Simulation summary

Q: What does r2SCAN+rVV10 give for the reaction GeH4(g) → GeH3* + H* (dissociative adsorption) at the two atoms of one dimer (bare Si and bare Si) on otherwise H-covered Si(001)-2×1 (2.36 nm² cell)?
A: The Ge-Si bond length of the newly formed bond in the product is 2.38 Å and the H-Si bond length of the newly formed bond in the product is 1.49 Å.